First-principles data

Task: estimate the DFT-r2SCAN result for BaPd5Ge2 [Immm].
Answer: ε_2^inter(0.5 eV) 57, ε_2^inter(0.75 eV) 38, ε_2^inter(1 eV) 26, ε_2^inter(1.25 eV) 21, ε_2^inter(1.5 eV) 20 and ε_2^inter(2 eV) 17

Task: estimate the DFT-r2SCAN result for Rb3TmY2O6 [C2/m].
Answer: atomic volume 16.8 Å³/atom

Q: What does DFT-r2SCAN give for NbPdAl [Cmcm]?
A: The atomic volume is 15.6 Å³/atom.

Task: estimate the r²SCAN+rVV10 result for C16H18N4Na2O12V2 [P-1].
Answer: heat of formation -0.71 eV/atom

Q: What does DFT-r2SCAN give for Ti3Mn2Ir [P4/mmm]?
A: The shear modulus of elasticity is 76.9 GPa, the modulus of elasticity in tension is 201 GPa, the Poisson's ratio is 0.31, the ρ is 9.00 g/cm^3, the incompressibility K is 174 GPa and the universal anisotropy factor A_U is 0.64.

Task: estimate the DFT-HSE06 result for Fr3V3O8 [P-3m1].
Answer: calculated energy gap 2.59 eV

Task: estimate the DFT-r2SCAN result for K3Li2IO6 [C2/m].
Answer: electric field gradient V_zz at Li 0.32 ×10²¹ V/m², Li-site field-gradient asymmetry parameter 0.98, absolute value of the nuclear quadrupole coupling constant of lithium 0.307 MHz, max. NQR freq. (Li) 0.176 MHz, electric field gradient V_zz at I 2.30 ×10²¹ V/m² and I-site field-gradient asymmetry parameter 0.01

Q: What does DFT-r2SCAN give for BaIrF6 [R-3]?
A: The N_v at 300 K is 1.2e+21 per cm³, the E(VB) − E(VB−1) in the spin channel of the valence-band maximum is 0.00 eV and the absolute energy difference between the majority- and minority-spin VBMs is 0.29 eV.

Q: What does r²SCAN+U give for Na2LiPuCl6 [R3]?
A: The Pu local moment is 4.71 μ_B.

Q: What does DFT-r2SCAN give for V6GaSb [Pm-3]?
A: The heat of formation is -0.23 eV/atom.

Task: estimate the DFT-r2SCAN result for Ru2MnGe [P4/mmm].
Answer: J_s 0.68 T and degree of spin polarisation at the Fermi energy 48 %

Task: estimate the DFT-r2SCAN result for ZrCoRhGa [F-43m].
Answer: calculated energy gap 0.00 eV